DFT results

ordered Mg₀.₄Cd₀.₄Zn₀.₂Te (R3m, No. 160) | DFT (r2SCAN) | density: 6.107 g/cm³ | mean distance to the nearest neighbour: 2.963 Å | lattice constant a: 4.214 Å | lattice constant c: 51.82 Å | mean distance from the Te site to its 6 nearest neighbours: 2.984 Å
SnCl₃Br (Pmn2₁, No. 31), external pressure of 2 GPa | TASK | mean electron effective mass: 1.19 m_e
InNi₆Mn (P4/mmm, No. 123) | DFT (PBEsol) | theoretical band gap: 0.00 eV
Pb₃SnMn₂ (Fmm2, No. 42), biaxially strained by +2.4% in the (001) plane, cell otherwise fixed | DFT (PBEsol) | mean distance to the nearest neighbour: 2.901 Å | shortest distance from Mn to its first shell of neighbours: 2.832 Å | longest distance from Mn to its first shell of neighbours: 2.965 Å